{"formula": "orthorhombic Ag5Si", "sg": "Amm2, No. 38", "case": "+3% uniaxial strain along [100], other dimensions held", "xc": "DFT-PBEsol", "N(E) within ~0.2 eV of EF [states/eV per atom]": 0.322, "energy relative to the unstrained structure [meV per atom]": 6.488, "uniaxial stress (tension positive) [GPa]": 4.165}
{"formula": "NpIr2Si2", "sg": "P4/nmm", "case": "+2.25% uniaxial strain along [001], other dimensions held", "xc": "DFT-r2SCAN", "remark": "not the ground state", "N(E) within ~0.2 eV of EF [states/eV per atom]": 0.776, "spin polarization P close to the Fermi level [%]": 42.36, "maximum local spin moment [μ_B]": 3.506, "energy relative to the unstrained structure [meV per atom]": 7.876, "uniaxial stress (tension positive) [GPa]": 6.438}
{"formula": "monoclinic Al5Ga3P6Sb2", "sg": "Cm, No. 8", "xc": "DFT-r2SCAN", "mass density [g/cm^3]": 3.583, "average nearest-neighbor distance [Å]": 2.398, "a [Å]": 13.09, "lattice constant b [Å]": 7.943, "c [Å]": 9.501, "β (conventional cell) [degrees]": 133.5}
{"formula": "orthorhombic MgAg2SnTe3Se", "sg": "Amm2, No. 38", "case": "Cm order with 42% unlike pairs", "xc": "optB88-vdW", "remark": "doubtful: it includes the strain energy of another functional's geometry", "energy measured from that of the Cm ordering with an unlike-pair fraction of 50% [meV per atom]": 5.751}